DFT results

Crystal, Space group, System, Functional, E_vac − EF [eV]
tetragonal BaMg2Ge2, "I4/mmm, no. 139", "(100) face, 9.2 Å film", r2SCAN+SOC, 3.04
tetragonal Pt8Ge, "I4/mmm, no. 139", "(100) face, 4.1 Å film", r²SCAN, 5.15
hexagonal Pt2SnBi, "P-6m2, no. 187", "(11-20) face, 6.4 Å film", PBEsol, 4.47
monoclinic TiSbSe4, "C2/m, no. 12", "nanosheet, 3 layers", r2SCAN-L, 5.58